Simulation summary

[r2SCAN] Cu substituting for Al at the asymmetric 31° grain boundary (-5 -3 4)/(-3 2 1) in θ-CuAl2, lowest arrangement found, 3.63 antisite atoms per nm² (remark: not checked against measurements): segregation energy from a substitutional site in bulk CuAl2 (negative if bound) (mean per antisite atom) = -0.65 eV